First-principles data

1. Mg2CdZnO4 (magnesium cadmium zinc oxide) (No. 156), (11-20) surface, film thickness 5.0 Å: r2SCAN surface energy 1.21 J/m²